Simulation summary

the gas-phase reaction Ir(acac)(cod) → Ir(cyclo[CH2CH2CHCHCH2CHCHCH])(acac) + H, acac: acetylacetonate, cod: 1,5-cyclooctadiene
functional: PBE0-D3(BJ)
remark: not checked against measurements
Δ_rH(298 K): 365.4 kJ/mol
ΔS at 298 K and 1 bar: 130 J/(mol K)

gas-phase reaction Zn(iPr)Cl → ZnHCl + propene
functional: r²SCAN-D4//PBE0-D3(BJ)
remark: not checked against measurements
ΔH_rxn at 298 K: 91.0 kJ/mol

gas-phase reaction Al(CH3CH(CH2)CH3)2(MeCp) → Al(CH3CH(CH2)CH3)(MeCp) + CH3CH(CH2)CH3
functional: r²SCAN+rVV10//PBE0-D3(BJ)
remark: not checked against measurements
Δ_rH(298 K): 278.9 kJ/mol

the gas-phase reaction Y(hfac)3 + H2O → Y(OH)(hfac)2 + Hhfac, hfac: hexafluoroacetylacetonato
functional: ωB97M-V//PBE0-D3(BJ)
remark: not checked against measurements
ΔH_rxn at 298 K: 108.1 kJ/mol
Gibbs free energy of reaction at 298 K and 1 bar: 92 kJ/mol
Gibbs free energy of reaction at 500 K and 1 bar: 78 kJ/mol
Gibbs free energy of reaction at 700 K and 1 bar: 64 kJ/mol

gas-phase ligand exchange between AlF3 and TiCl4 to form AlClF2 and TiCl3F
functional: PW6B95-D3(BJ)//ωB97X-D3(BJ)
remark: not checked against measurements
Δ_rH(298 K): 2.0 kJ/mol

gas-phase reaction MgEt2 + H2O → MgEt(OH) + C2H6
functional: r²SCAN-D4//PBE0-D3(BJ)
remark: not checked against measurements
ΔH_rxn at 298 K: -158.9 kJ/mol

the gas-phase abstraction WF6 + CH3 → WF5 + CH3F
functional: PW6B95-D3(BJ)//ωB97X-D3(BJ)
remark: the same calculation in ωB97M-V missed its lab check on transition metals' reaction enthalpies; strong spin-orbit coupling is left out
Δ_rH(298 K): 27.5 kJ/mol

gas-phase reaction Ta(OtBu)5 + NH3 → Ta(NH2)(OtBu)4 + tBuOH
functional: PBE0-D3(BJ)
remark: not checked against measurements
ΔH_rxn at 298 K: 40.2 kJ/mol
reaction entropy change at 298 K, 1 bar: 39 J/(mol K)

gas-phase reaction HF + Si(OSiH3)3 → H + SiF(OSiH3)3, second reactant: a molecular model of an E′ centre, which is a threefold Si with an unpaired electron; surface modeled: silica
functional: PBE0-D3(BJ)//ωB97X-D3(BJ)
remark: not checked against measurements
Δ_rH(298 K): -114.0 kJ/mol

the gas-phase reaction CoF2 + H2 → CoHF + HF
functional: ωB97M-V//PBE0-D3(BJ) in PySCF
remark: not checked against measurements
ΔH_rxn at 298 K: 98.2 kJ/mol

the gas-phase reaction Ti(nPr)(NMe2)3 → TiH(NMe2)3 + propene
functional: ωB97M-V//PBE0-D3(BJ)
remark: not checked against measurements
ΔH_rxn at 298 K: 108.1 kJ/mol
Gibbs free energy of reaction at 298 K and 1 bar: 57 kJ/mol
Gibbs free energy of reaction at 500 K and 1 bar: 21 kJ/mol
Gibbs free energy of reaction at 700 K and 1 bar: -16 kJ/mol

the gas-phase reaction Ir(acac)(CO)2 → Ir(CO)2 + acac, acac: acetylacetonate
functional: r²SCAN+rVV10//PBE0-D3(BJ)
remark: not checked against measurements; spin-orbit coupling is treated only roughly
Δ_rH(298 K): 450.9 kJ/mol

gas-phase reaction AlH2(MeCp) → AlH3 + cyclo[C(CH2)CHCHCHCH]
functional: PBE0-D3(BJ)
remark: the same calculation in ωB97M-V missed its lab check
Δ_rH(298 K): 221.1 kJ/mol
ΔS at 298 K and 1 bar: 143 J/(mol K)

the gas-phase oxidative addition Rh(CH2CHCH2)(CO) + CH3CH2I → Rh(CH2CHCH2)(C2H5)I(CO)
functional: PBE0-D3(BJ)//ωB97X-D3(BJ)
remark: the same calculation in ωB97M-V missed its lab check on transition metals' reaction enthalpies
Δ_rH(298 K): -137.7 kJ/mol

gas-phase reaction AlCl2F → AlClF + Cl
functional: CCSD(T)//PBE0-D3(BJ)
remark: not checked against measurements
Δ_rH(298 K): 481.4 kJ/mol

gas-phase reaction Rh(Me-amd)3 + NH3 → Rh(NH2)(Me-amd)2 + HMe-amd, Me-amd: N,N'-dimethylacetamidinato
functional: r²SCAN-D4//PBE0-D3(BJ)
remark: not checked against measurements
ΔH_rxn at 298 K: 113.1 kJ/mol

gas-phase reaction Ir(MeCp)(chd) + NH3 → Ir(NH2)(chd) + MeCpH, chd: 1,3-cyclohexadiene
functional: PBE0-D3(BJ)
remark: not checked against measurements
ΔH_rxn at 298 K: 191.2 kJ/mol
reaction entropy change at 298 K, 1 bar: 45 J/(mol K)

the gas-phase reaction Si(NMe2)4 + H2O → Si(NMe2)3(OH) + HNMe2
functional: r²SCAN-D4//PBE0-D3(BJ)
remark: not checked against measurements
ΔH_rxn at 298 K: -44.9 kJ/mol

gas-phase reaction InCl2(O2CH) → InHCl2 + CO2
functional: CCSD(T)//PBE0-D3(BJ)
remark: not checked against measurements
ΔH_rxn at 298 K: 72.0 kJ/mol

the gas-phase reaction ZrCp2Cl2 + H2O → ZrCpCl2(OH) + CpH
functional: PBE0-D3(BJ)
remark: not checked against measurements
ΔH_rxn at 298 K: 31.0 kJ/mol
reaction entropy change at 298 K, 1 bar: 52 J/(mol K)

the gas-phase ligand exchange Rh(CH2CHCH2)(CO)2 + Zn(C2H5)2 → Rh(C2H5)(CO)2 + Zn(CH2CHCH2)(C2H5)
functional: r²SCAN-D4//ωB97X-D3(BJ)
remark: not checked against measurements
Δ_rH(298 K): 93.0 kJ/mol

gas-phase reaction Hf(tBu)4 → HfH(tBu)3 + Me2C=CH2
functional: PBE0-D3(BJ)
remark: not checked against measurements
ΔH_rxn at 298 K: 103.2 kJ/mol
reaction entropy change at 298 K, 1 bar: 210 J/(mol K)

oxidative addition reaction PtCl2(CO) + SiH2Cl2 → Pt(SiH2Cl)Cl3(CO) in the gas phase
functional: PBE0-D3(BJ)//ωB97X-D3(BJ)
remark: the same calculation in ωB97M-V missed its lab check on transition metals' reaction enthalpies; a species has a lower, rearranged form
Δ_rH(298 K): -28.0 kJ/mol

gas-phase reaction In(OtBu)3 + H2S → In(OtBu)2(SH) + tBuOH
functional: ωB97M-V//PBE0-D3(BJ)
remark: not checked against measurements
ΔH_rxn at 298 K: -52.5 kJ/mol
Gibbs free energy of reaction at 298 K and 1 bar: -64 kJ/mol
Gibbs free energy of reaction at 500 K and 1 bar: -75 kJ/mol
Gibbs free energy of reaction at 700 K and 1 bar: -86 kJ/mol